Simulation summary

At the DFT-PBEsol level, the (0001) surface of MnIr<sub>2</sub>Al<sub>4</sub> (R-3m) (13.4 Å film) shows a magnetic moment of 0.45 Bohr magnetons per atom.
At the r²SCAN+D3(BJ) level, the (100) surface of NaCuF<sub>3</sub> (sodium copper trifluoride) (Pnma) (11.1 Å film) shows a magnetic moment of 0.20 Bohr magnetons per atom.
According to DFT-r2SCAN, MgFeAlO<sub>4</sub> (Imma) (remark: not the ground state) has a magnetic moment of 0.71 Bohr magnetons per atom. In the lab, MgFeAlO4 (spinel, Fd-3m) shows a saturation moment per atom of 0.043 μB.
At the DFT-r2SCAN level, the (001) surface of Cr2As (P4/nmm) (18.7 Å film) shows a magnetic moment of 1.87 Bohr magnetons per atom.